{"compound": "Mg3CdTe4", "space_group": "P-43m", "system": "S_Te, an ordered alloy", "method": "r2SCAN+rVV10 with HSE06 band edges", "sole stable charge state [e]": 0.00}
{"compound": "bixbyite In2O3", "space_group": "Ia-3", "system": "Gd on In's site, on the 24d site with 6 O neighbours at a mean 2.19 Å", "method": "DD-RSH-CAM", "remark": "a further charge may be stable", "sole stable charge state [e]": 0.00}
{"compound": "wurtzite CdSe", "space_group": "P63mc", "system": "Sr on Cd's site", "method": "r2SCAN+rVV10 with HSE06 band edges", "remark": "a further charge may be stable", "sole stable charge state [e]": 0.00}
{"compound": "InAlP2", "space_group": "P-4m2", "system": "Y_In", "method": "r2SCAN with HSE06 band edges", "sole stable charge state [e]": 0.00}
{"compound": "2H-MoSe2", "space_group": "P63/mmc", "system": "interstitial Pt", "method": "r2SCAN+rVV10 with HSE06 band edges", "remark": "a lower state may be missing; a further charge may be stable", "sole stable charge state [e]": 0.00}